First-principles data

- aqueous-phase [Pt(C2H3O2)2(H2O)2], square planar, singlet, ligand bound by 2 carboxyl O; ligand, in any protonation state: acetate: B3LYP-D4/C-PCM with 12 explicit outer waters average Pt–O(carboxyl) bond length 2.027 angstrom, mean Pt–O(H2O) bond length 2.046 angstrom, number of H-bonds donated to outer-shell waters 2, number of hydrogen bonds donated to the solute by outer-shell water molecules 4